Compound; Theory; Ideal work of separation [J m⁻²]; Shortest nearest-neighbour distance across the interface [Å]; Dipole potential step across the interface [eV]
PbSe(100)/SnS2(0001) interface; r2SCAN+rVV10; 0.35; 3.43; -0.52